{"formula": "NbTaLi₂O₆", "sg": "Pmm2, orthorhombic", "xc": "PBE0@PBE", "calculated band gap [eV]": 4.5}
{"formula": "ordered Ga₀.₅Al₀.₅As", "sg": "Cm, monoclinic", "case": "(100)-plane biaxial strain: +0.8%", "xc": "GFN1-xTB (tight binding)", "E_strain [meV/atom]": 1.191, "average in-plane stress (tensile positive) [GPa]": 1.032}